Simulation summary

1. hydroxylated α-cristobalite SiO₂(101) (single silanols, 4.9 OH/nm²), band of the bend of OH bonded to Si (mixed with the Si-O stretch of OH bonded to Si; motion of the slab's own bonds; 5 modes per cell) at the reacting site after the step Zr-O-H* + HfCl4 → Zr-O-HfCl3* + HCl (earlier: ZrCl4 binds at O-H and loses Cl as HCl, then H2O replaces the grafted group's Cl with OH, releasing HCl (three times)), A_cell = 1.6 nm²: r2SCAN+rVV10 (remark: such values missed their lab check in r2SCAN+rVV10; the product may have lower forms) ω_harm (intensity-weighted mean) 907 1/cm